DFT results

4H-silicon carbide (P6_3mc), S–vacancy defect pair (SC–VSi), 4H polytype, charge +1, spin 3/2, on the hexagonal site of Si and the quasi-cubic site of C, about Cs symmetry, nucleus: C with 4 Si at 1.88 to 1.90 Å, 2.91 Å from the atom with the most spin, mean of 2 alike by r2SCAN on HSE06 geometries (remark: a state with opposed spins is lower; the ground state is unsure) -> ∫(ρ↑ − ρ↓) dV over the atom's Voronoi cell 0.041 electrons
monoclinic hafnium oxide, W–vacancy defect pair (WHf–VHf), charge -1, spin 1/2, about C1 symmetry, nucleus: Hf with 7 O at 2.05 to 2.26 Å, 3.63 Å from the atom with the most spin by r2SCAN on HSE06 geometries (remark: this charge is never the stable one) -> ∫(ρ↑ − ρ↓) dV over the atom's Voronoi cell 0.000 electrons